According to GGA-PBE, RuPdSi4 (space group R-3m) has a formation energy of -0.3 eV/atom. At the GGA-PBE level, CsRbZn2Br6 (space group P-6m2) shows a formation energy of -1.3 eV/atom. According to GGA-PBE, L10 NiFe (space group P4/mmm) (remark: doubtful: it includes the strain energy of another functional's geometry) has a formation energy of 0.0 eV/atom. At the AM05 level, Sc2In2AlN5 (space group Imm2) (remark: doubtful: it includes the strain energy of another functional's geometry) shows a formation energy of -1.0 eV/atom. At the r²SCAN level, 2H-silicon carbide shows a formation energy of -0.4 eV/atom. In experiments on SiC (phase not stated), the formation enthalpy is -15 kcal/mol (298 K). According to PBE+D3(BJ), a sheet of Hf2VSe6 (space group C2/m) (1 layer) has a formation energy of -1.0 eV/atom. At the GGA-PBE level, Cs2Ni3P2I2 (space group Fmm2) (remark: doubtful: it includes the strain energy of another functional's geometry) shows a formation energy of -0.5 eV/atom. At the revTPSS level, HfZrNbGeO8 (space group P222) (remark: doubtful: it includes the strain energy of another functional's geometry) shows a formation energy of -2.8 eV/atom. At the GGA-PBEsol level, Ta4Nb2N3 (space group Cm) shows a formation energy of -1.1 eV/atom. According to RPBE, NbWS4 (space group Cm) (remark: doubtful: it includes the strain energy of another functional's geometry) has a formation energy of -0.8 eV/atom. According to GGA-PBE, Li2BiAsO6 (space group R3) has a formation energy of -1.4 eV/atom. According to RPBE, V2NbBC2 (space group P3m1) has a formation energy of -0.5 eV/atom.